DFT results

bare Ru(0001), reaction AlH3(NMe3) → AlH2(NMe3)* + H* (AlH3(NMe3) = trihydrido(trimethylamine)aluminium) at a full inhibitor layer of (dimethylamino)trimethylsilane (bound by SiMe3(NMe2) → SiC5H14N* + ½ H2; 1.9 per nm²), less one molecule per cell,, 1.57 nm² cell by rev-vdW-DF2//r2SCAN+rVV10 (remark: not checked against measurements) -> reaction energy before product desorption, relative to the separated reactants -3.62 eV